Calculated properties

The etch step (*O)2(*S)SiF + HF(g) + NH3(g) → (*O)(*S)SiF2 + *OH + NH3(g) (HF breaking the Si-O back bond, with NH3 as the proton's relay; S in place of one of the site's O neighbours) on OH-covered SiO$_2$ (101) surface (α-cristobalite model) with 4.9 (Si-O)3Si-OH groups per nm² (1.63 nm^2 surface supercell) was studied in r2SCAN+rVV10 (remark: the saddle covers only a later part of the step), where its zero-point energy contribution to the activation energy from the adsorbed state equals -0.04 eV and its zero-point contribution to the energy of the transition state above the separated reactants equals 0.19 eV.
Within r2SCAN+rVV10, the reaction Ge-H* + AlCl3 → Ge-Cl* + AlHCl2 (ligand's swap with surface hydrogen) on Ge(100)-(2×1), with one H on each dimer atom (1.28 nm² cell) is found to have a ZPE contribution to the surface reaction barrier E$_a$, referenced to the adsorbed reactant of -0.02 eV, a zero-point vibrational contribution to the energy of the activated complex, relative to the separated reactants of 0.00 eV, a change in zero-point energy on adsorption, before reaction of 0.02 eV and a zero-point correction to ΔE$_{rxn}$, from the separated reactants to the separated products of -0.03 eV.
Within r2SCAN+rVV10, the reaction GeCl4(g) → GeCl3* + Cl* (dissociative adsorption) at the two atoms of the upper terrace's last dimer (bare Si and bare Si) on otherwise H-covered Si(001)-(2×1) with SB steps (rebonded) (periodic surface cell, 4.73 nm²) is found to have a ZPE contribution to the surface reaction barrier E$_a$, referenced to the adsorbed reactant of 0.00 eV, a zero-point vibrational contribution to the energy of the activated complex, relative to the separated reactants of 0.00 eV, a change in zero-point energy on adsorption, before reaction of 0.00 eV and a ZPE correction to the reaction energy, separated reactants → product of 0.03 eV.